Q: What does GLLB-SC give for orthorhombic indium sulfide (InS) (space group Pnnm) (+1.5% uniaxial strain along [100])?
A: The mean electron effective mass is 0.57 electron masses.
Measurements on unstrained InS (orthorhombic, Pnnm) find an electron mass of 0.4 m_e.